- amorphous In-Ga-O with In:Ga = 2:1, O atom (bonded to 2 In and 1 Ga at 1.95 to 2.13 Å), quenched structure 6, no defects: HSE06 on r²SCAN geometries (remark: such values missed their lab check; a learned potential made the glass) ¹⁷O quadrupole coupling C_Q (eQV_zz/h) 6.20 MHz